DFT results

When BaTiO3 (tetragonal, P4mm) is measured, the band gap is 3.2 eV (approximate). DFT (PBEsol) predicts that orthorhombic BaTiO₃ has a calculated band gap of 2.1 eV.
HSE06 hybrid DFT predicts that Na₂HgS₂ (#139) has a calculated band gap of 2.6 eV.
DFT (PBEsol) predicts that NbAu₃ (#194) (in the NbPd₃ lattice) has a calculated band gap of 0.0 eV.
revM06 gives KNa2POS3 (Cm) a calculated band gap of 5.6 eV.
M06 gives Al₂Ga₂S₅Se (#5) a calculated band gap of 2.8 eV.
HSE12 gives Sc4Rh4TeS3 (P-43m) a calculated band gap of 0.6 eV.
HSE06 hybrid DFT predicts that ScPd₅S (#123) has a calculated band gap of 0.0 eV.
DFT (PBEsol) predicts that Ga₂AlP₃ (#119) has a calculated band gap of 1.5 eV.
HISS gives PdNi₂InSb (#156) a calculated band gap of 0.0 eV.
HSE06 hybrid DFT predicts that CaLaPdCu (#38) has a calculated band gap of 0.0 eV.
optB86b-vdW gives ScHf3O2S2 (P3m1) (on the lattice of ScHf3C2S2) a calculated band gap of 0.0 eV.
rev-vdW-DF2 gives ZrW₂N₃ (#8) a calculated band gap of 0.0 eV.
WC gives SnGe (#216) (at a pressure of 1.5 GPa) a calculated band gap of 0.0 eV.
B3LYP gives Ga₂AlB₂Sb₅ (#8) a calculated band gap of 1.2 eV.
r2SCAN meta-GGA gives Fr₂SnCl₄ (#139) a calculated band gap of 1.7 eV.
WC gives LaScAs (#129) a calculated band gap of 0.0 eV.
HSE06 hybrid DFT gives LiBa2NbO6 (Fm-3m) a calculated band gap of 0.0 eV.
LDA (VWN) predicts that RbIrS₂ (#164) (in the KIrS₂ lattice) has a calculated band gap of 1.2 eV.
r2SCAN meta-GGA gives GeSi3 (Cc) a calculated band gap of 0.0 eV.
HSE06 hybrid DFT predicts that tetragonal PbTiO₃ (-1% biaxial strain parallel to (110)) has a calculated band gap of 3.0 eV.
OFR2 predicts that T2-MgAl₂C₂ has a calculated band gap of 1.8 eV.
HSE12 gives PbSi₇C₈ (#216) a calculated band gap of 2.6 eV.
Experimentally, BiTaO4 (phase not stated) has a band gap of 2.7 eV. TASK predicts that BiTaO₄ (#36) has a calculated band gap of 3.9 eV.
HSE06 hybrid DFT gives Nb₂Ti₂CN (#6) (in the Hf₂Ti₂CN lattice) a calculated band gap of 0.0 eV.
r²SCAN+rVV10 predicts that RhAg4 (I4/m) has a calculated band gap of 0.0 eV.
mBJ predicts that InAl3Sb4 (P-43m) (at 3 GPa) has a calculated band gap of 1.4 eV.
HSE03 gives Li₈Al (#139) a calculated band gap of 0.0 eV.
HSE06 hybrid DFT predicts that KAgZrF₆ (#149) (at a pressure of 10 GPa) has a calculated band gap of 5.1 eV.
PBEsol+DMFT predicts that FeCo3Ni2Zn2N2 (Fmmm) has a calculated band gap of 0.0 eV.
HISS gives ZrSnPt₃Se₁₀ (#156) (at a pressure of 1.5 GPa) a calculated band gap of 0.0 eV.
DD-RSH-CAM gives TeSeO6 (R-3) a calculated band gap of 3.5 eV.
LC-ωPBE predicts that Al₃PSb₂ (#156) (+1.6% strain along [0001], no Poisson relaxation) has a calculated band gap of 5.4 eV.